Computed values

We ran r2SCAN meta-GGA on CsLuCdTe3 in Cmcm and found that its formation energy per atom is -1.2 eV/atom.